Relaxed structures from a DFT study of the aqueous cleavage of the Si-N bond of Si(NH2)(OH)2-NH2 (a cluster model of silicon nitride) by water (helped by NH3); 3 further explicit waters

They can include metastable forms and fragments. Learned potentials proposed many of the starting structures.

The reactants' complex (17 H, 3 N, 6 O and 1 Si atoms, singlet), relaxed in B3LYP-D4 in a continuum of water:
27
pbc="F F F"
N -1.462 1.537 -2.115
Si -1.015 0.417 -0.912
O -1.908 -0.925 -1.157
O -0.915 1.012 0.549
N 0.713 -0.167 -1.306
O -0.153 -0.59 2.484
N -1.677 -2.845 0.696
O 2.378 2.206 -1.12
O 0.812 2.936 0.994
O 1.643 -1.858 0.864
H -0.463 0.057 1.773
H -1.101 2.488 -2.088
H -1.833 -1.679 -0.469
H 3.274 2.035 -0.793
H 1.384 0.63 -1.307
H 0.779 -0.619 -2.224
H -1.635 1.238 -3.073
H 0.251 -0.045 3.175
H 1.062 -0.848 -0.599
H -2.545 -3.33 0.935
H -0.994 -3.565 0.449
H 1.878 2.549 -0.335
H -1.336 -2.395 1.55
H 0.109 2.228 0.838
H 0.358 3.782 0.871
H 1.02 -1.463 1.526
H 1.378 -2.787 0.792

The products' complex (17 H, 3 N, 6 O and 1 Si atoms, singlet), relaxed in B3LYP-D4 in a continuum of water:
27
pbc="F F F"
N 1.308 1.365 0.016
Si 0.415 -0.075 0.37
O -0.92 0.384 1.211
O 1.17 -1.206 1.273
N -0.405 -3.343 -1.287
O 0.095 -0.743 -1.088
N 1.421 -0.749 3.913
O -0.816 0.615 -3.266
O -2.351 2.454 0.162
O -0.39 2.888 -1.686
H 2.17 1.243 -0.518
H 0.265 2.428 -1.095
H -1.472 1.122 0.846
H -0.461 0.08 -2.512
H -1.113 -3.655 -0.617
H -0.745 -3.606 -2.216
H 1.508 1.972 0.812
H 0.432 -3.905 -1.111
H 2.152 -1.31 4.356
H 0.552 -0.95 4.415
H 1.648 0.231 4.105
H -0.172 0.501 -3.981
H -0.101 -1.752 -1.152
H -3.161 2.155 -0.278
H -1.725 2.685 -0.574
H 1.27 -1.034 2.273
H -0.576 2.206 -2.37

An intermediate (17 H, 3 N, 6 O and 1 Si atoms, singlet), relaxed in B3LYP-D4 in a continuum of water:
27
pbc="F F F"
N -0.21 1.613 -0.941
Si -1.141 0.714 0.241
O -1.629 -0.436 -0.986
O -0.383 -0.374 1.257
N -0.562 2.093 1.606
O 2.28 0.393 -1.21
N -0.04 -2.957 0.484
O -2.699 1.183 0.685
O 0.496 -1.499 -2.448
O 2.352 0.015 1.589
H 2.866 0.963 -1.73
H -0.034 2.603 -0.781
H -2.112 -1.205 -0.652
H -3.39 0.763 0.154
H -0.906 3.036 1.404
H -0.915 1.844 2.534
H -0.505 1.487 -1.909
H 1.424 0.906 -1.109
H 0.457 2.153 1.69
H 0.299 -2.913 -0.481
H -0.312 -1.335 0.949
H -0.868 -3.557 0.48
H 0.673 -3.442 1.033
H 1.235 -0.945 -2.127
H -0.283 -1.141 -1.96
H 1.377 -0.121 1.594
H 2.533 0.159 0.637

An intermediate (17 H, 3 N, 6 O and 1 Si atoms, singlet), relaxed in B3LYP-D4 in a continuum of water:
27
pbc="F F F"
N 0.726 0.943 -2.123
Si 0.761 -0.234 -0.852
O 0.138 0.041 0.636
O 1.808 -1.567 -1.001
N 2.505 0.714 -0.229
O -2.932 0.408 -1.063
N -1.821 -1.363 1.438
O 1.528 -0.229 2.858
O -0.662 -1.099 -1.456
O -1.518 2.102 0.759
H -0.106 1.056 -2.694
H 1.315 1.769 -2.158
H -0.597 -1.366 -2.383
H 1.337 -2.37 -1.266
H 2.328 1.678 0.063
H 3.241 0.742 -0.939
H -2.141 -0.154 -1.26
H -2.572 1.09 -0.457
H -0.92 -0.752 1.059
H -2.017 -1.163 2.423
H -1.651 -2.368 1.337
H 1.02 -0.13 1.995
H 1.92 -1.113 2.812
H -2.644 -1.113 0.881
H 2.895 0.233 0.585
H -0.822 1.378 0.713
H -1.118 2.868 0.321
